Simulation summary

Within r²SCAN, interstitial H diffusion in tungsten silicide (WSi2) (space group I4/mmm, no. 139) (remark: not checked against measurements) is found to have a diffusion barrier in the (001) plane without zero-point correction of 0.31 eV and a zero-point-corrected activation energy for migration in the (001) plane of 0.31 eV.
Interstitial I diffusion in TiAlN2 (titanium aluminum nitride) (space group I41/amd, no. 141) (at rest I takes a site of N and pushes that atom out) was studied in RPBE on rescaled r²SCAN geometries (remark: not checked against measurements; the small cell strains the interstitial, raising its energy; the small cell strains the saddle, raising its energy; a lower path may have been missed; reaching this path from the most stable site may cost more; by separate channels that join only at a higher energy), where its diffusion barrier in the (001) plane without zero-point correction equals 3.56 eV and its diffusion barrier in the (001) plane with r2SCAN zero-point correction equals 3.55 eV.